gaseous GaF3(py)⁺, doublet, in loosely held pieces, cation of: trifluoro(pyridine)gallium
functional: ωB97X-D3(BJ)
shortest Ga-F distance: 1.708 Å
Ga-N distance: 3.552 Å